Simulation summary

r2SCAN+rVV10 run on rocksalt MgO with 1 Mg replaced by Cd in a supercell of 16 formula units, stress-free, space group Im-3m (remark: not checked against measurements) finished: O contribution to the valence band maximum = 0.82, Cd contribution to the valence band maximum = 0.16, O contribution to the conduction band minimum = 0.49, Mg contribution to the conduction band minimum = 0.33, Cd contribution to the conduction band minimum = 0.18